* glassy Y$_2$Si$_2$O$_7$, one H2 molecule: rev-vdW-DF2 on r²SCAN+rVV10 geometries (remark: not checked against measurements; a learned potential made the glass) binding energy at the deepest site in the host (free gas as zero, negative if bound, median across 5 cells) -0.05 eV
* clean C54-TiSi$_2$(001) slab, C atom (in C6MoO5; bonded to Mo, and to 2 Si and 2 Ti of the surface) of reacted Mo(CO)6 (split into C6MoO5 (on Si and Ti) and O (on Si and Ti)), coverage 0.64 × 10¹⁴ cm⁻²: RPBE ΔSCF on r²SCAN+rVV10 geometries (remark: its lab check passed, but had no case like this; the thin slab distorts; the surface is metastable, as it has a lower form; other products may be lower) C 1s core-level binding energy relative to E$_F$ (calibrated against one experimental peak) 282.88 eV